Formula & Space group & Case & Functional & Remark & Highest Γ-point phonon frequency [cm^-1] \\
\hline
hexagonal ordered LiTa$_{0.5}$Nb$_{0.5}$PF & P$\bar{6}$m2, No. 187 & - & SevenNet-0 (machine-learned potential) & without LO-TO splitting & 501 \\
Ga2PN & P-4m2 & - & MACE-MPA-0 (machine-learned potential) & without LO-TO splitting & 356 \\
KCaF3 & Pm-3m & - & PET-OMat-S (machine-learned potential) & without LO-TO splitting & 402 \\
tetragonal ordered Ge$_{0.75}$Si$_{0.25}$ & P$\bar{4}$m2, No. 115 & +4.5% [100]/[001] shear strain & GFN1-xTB (tight binding) & without LO-TO splitting & 329 \\
orthorhombic Ba$_3$Ti$_2$SnO$_9$ & Cmmm, No. 65 & - & SevenNet-0 (machine-learned potential) & without LO-TO splitting & 678 \\
hexagonal ordered LuIn$_{0.5}$Ga$_{0.5}$O$_3$ & P$\bar{6}$m2, No. 187 & - & MACE-MPA-0 (machine-learned potential) & without LO-TO splitting & 661 \\
orthorhombic InAl$_2$N$_2$As & Imm2, No. 44 & - & PET-OMAD-S (machine-learned potential) & without LO-TO splitting & 646 \\
rhombohedral MnSnO$_3$ & R3c, No. 161 & - & PET-OMat-S (machine-learned potential) & without LO-TO splitting & 628 \\